{"formula": "KCu2H3Se2O10", "sg": "C2/m", "xc": "r2SCAN meta-GGA", "spontaneous magnetization [T]": 0.11}
{"formula": "tetragonal La3RhSe2", "sg": "I4/mmm, #139", "xc": "r2SCAN+rVV10", "resistivity × MFP, worst axis [×10⁻¹⁶ Ω m²]": 29.6}
{"formula": "monoclinic BiCu2Te3", "sg": "Cc, #9", "xc": "r2SCAN+rVV10", "electric field gradient V_zz at Bi [×10²¹ V/m²]": -9.59, "Bi-site field-gradient asymmetry parameter": 0.57, "absolute value of the nuclear quadrupole coupling constant of bismuth [MHz]": 97.8, "highest-frequency Bi NQR line [MHz]": 15.9}
{"formula": "monoclinic Rb2TlCrBr6", "sg": "P2_1/c, #14", "xc": "r2SCAN+U+rVV10 shifted to the HSE06 gap", "refractive index in the long-wavelength limit": 2.01, "electronic dielectric constant": 4.03, "refractive index at a wavelength of 589 nm": 2.21, "long-wavelength Δn": 0.036, "optical anisotropy Δn (589 nm)": 0.070, "direct optical absorption onset E_onset at 1 μm⁻¹ [eV]": 2.59}